pristine molybdenum (110) substrate, surface Mo atom (bonded to H and 10 Mo, and to C of the adsorbate; level with the adsorbate-free surface's top heavy atom) beside intact adsorbed HCHO, coverage 0.89 per nm² by r2SCAN ΔSCF on r2SCAN+rVV10 geometries → Mo 3d5/2 core-level binding energy (CLBE, Fermi-level reference, aligned to one measured peak) 227.74 eV, E<sub>B</sub>(Mo 3d5/2) − E<sub>B</sub>(substrate Mo 3d5/2) -0.15 eV, initial-state contribution to the Mo 3d5/2 core-level shift relative to the substrate peak -0.02 eV, ΔBE_final(Mo 3d5/2) vs. substrate peak -0.13 eV
amorphous phase of In-Ga-Zn-O with 4:1:1 cation stoichiometry, In atom (neighbours O at 2.08, 2.12, 2.15, 2.17, 2.35 and 2.39 Å; nearest metal In at 3.07 Å), defect-free, quenched sample 5 by r²SCAN (remark: not checked against measurements; a learned potential made the glass) → initial-state In 1s core-level shift (CLS) from the mean In binding energy in the defect-free film -0.14 eV
Pd<sub>3</sub>Be (space group No. 63), (010) top surface, current along [100], single crystal with fully diffuse surfaces by r2SCAN + a Boltzmann size-effect model (remark: not checked against measurements; its bulk resistivity comes from a calculation that missed its lab check) → resistivity at 295 K for a film thickness of 5 nm 7.58 μΩ cm, resistivity at 295 K for a film thickness of 10 nm 5.96 μΩ cm, resistivity at 295 K for a film thickness of 20 nm 4.96 μΩ cm
Ga<sub>2</sub>O<sub>3</sub> in the amorphous phase, O atom (bonded to 3 Ga; 3.05 Å from the defect) at an O vacancy with one H 2.6 Å away (charge -1; as H on metal; the missing O was bonded to 4 Ga; the metals nearest to the vacant site are Ga at 1.5 Å, Ga at 1.8 Å, Ga at 2.3 Å, Ga at 2.3 Å and Ga at 3.3 Å) by r²SCAN (remark: not checked against measurements; a learned potential made the glass; metals trap two of the electrons; without the cell's charged background, about 0.2 eV higher per unit of positive charge; with the core hole its sign may differ) → initial-state O 1s core-level shift (CLS) from the mean O binding energy in the defect-free film -0.13 eV, initial-state chemical shift of the O 1s XPS binding energy from the same atom's defect-free value -0.19 eV
oxygen vacancy with an added hydrogen atom near the interface of SiO<sub>2</sub> deposited on the polar faces of GaN, 1.4 Å into the amorphous SiO2 from interface 2, the N face, (000-1), of GaN against SiO2 by TASK (remark: one site in one model; a metastable level in HSE06; its depth differs with its charge; the same calculation in HSE06 missed its lab check) → (0/-1) charge transition level above the VBM of GaN 2.32 eV
zinc-blende InP (space group F-43m), vacancy of P next to interstitial H, charge +2, C3v symmetry by HSE06 at r2SCAN's lattice → H-In bond distance at the defect in the 64-site cell with one k-point 1.817 Å
bare Pt(111), reaction OMe* + H* → MeOH (ligand's removal by adsorbed hydrogen; following MeOH → OMe* + H*), 1.07 nm² cell by RPBE//r2SCAN+rVV10 (remark: not checked against measurements; its electronic state is in doubt) → reaction energy to the separated products -0.79 eV, ΔE(ads. products), pre-desorption reaction energy -0.68 eV, energy cost of desorbing the gaseous product from the surface -0.11 eV
surface reaction CH<sub>3</sub>CH<sub>2</sub>CHC_ads → CH<sub>3</sub>CHCHC_ads + H_ads on single-crystal Rh(100) by harmonic transition-state theory on RPBE//rev-vdW-DF2 → decadic logarithm of the forward rate coefficient in s⁻¹ at 200 °C 7.5, decadic logarithm of the forward rate coefficient in s⁻¹ at 300 °C 8.5, decadic logarithm of the forward rate coefficient in s⁻¹ at 400 °C 9.1, log10(k<sub>rev</sub>/s⁻¹) at 300 °C, per site at unit coverages 7.4